DFT results

Task: estimate the r2SCAN result for MnFeB in C2/m, #12.
Answer: specific surface energy of the easiest face in its most favourable termination 2.31 J/m^2 and electron work function for the energetically most favorable surface orientation and termination 3.92 eV

Task: estimate the r2SCAN result for La4Ru in I41/amd.
Answer: specific surface energy of the easiest face in its most favourable termination 0.65 J/m^2 and electron work function for the energetically most favorable surface orientation and termination 2.69 eV

Task: estimate the r2SCAN result for Zr8C4O3 in R-3m.
Answer: specific surface energy of the easiest face in its most favourable termination 1.69 J/m^2

Task: estimate the r2SCAN result for Mn<sub>6</sub>GaSnC<sub>2</sub> in P4/mmm, #123.
Answer: specific surface energy of the easiest face in its most favourable termination 1.00 J/m^2 and electron work function for the energetically most favorable surface orientation and termination 4.40 eV

Q: What does r2SCAN+rVV10 give for Ca<sub>4</sub>InN in Cmcm, #63?
A: The specific surface energy of the easiest face in its most favourable termination is 0.53 J/m^2 and the electron work function for the energetically most favorable surface orientation and termination is 2.75 eV.

Task: estimate the r2SCAN result for Pt<sub>2</sub>CuAl in P4/mmm, #123.
Answer: specific surface energy of the easiest face in its most favourable termination 1.63 J/m^2 and electron work function for the energetically most favorable surface orientation and termination 5.07 eV

Q: What does r2SCAN+rVV10 give for Sc<sub>3</sub>Sb<sub>2</sub>S in P-3m1, #164?
A: The specific surface energy of the easiest face in its most favourable termination is 0.69 J/m^2 and the electron work function for the energetically most favorable surface orientation and termination is 3.73 eV.

Task: estimate the PBEsol result for ZrWSi in Pnma, #62.
Answer: specific surface energy of the easiest face in its most favourable termination 2.34 J/m^2 and electron work function for the energetically most favorable surface orientation and termination 3.85 eV

Q: What does r2SCAN+rVV10 give for TaRuSi in Ima2, #46?
A: The specific surface energy of the easiest face in its most favourable termination is 2.60 J/m^2.

Q: What does r2SCAN+rVV10 give for In<sub>4</sub>SbTe<sub>3</sub> in I4/mmm, #139?
A: The specific surface energy of the easiest face in its most favourable termination is 0.40 J/m^2 and the electron work function for the energetically most favorable surface orientation and termination is 4.45 eV.

Q: What does r2SCAN+rVV10 give for ZrGeTe in P4/nmm, #129?
A: The specific surface energy of the easiest face in its most favourable termination is 0.25 J/m^2 and the electron work function for the energetically most favorable surface orientation and termination is 4.82 eV.

Task: estimate the r2SCAN result for L12 ScAl<sub>3</sub> in Pm-3m, #221.
Answer: specific surface energy of the easiest face in its most favourable termination 1.35 J/m^2 and electron work function for the energetically most favorable surface orientation and termination 4.39 eV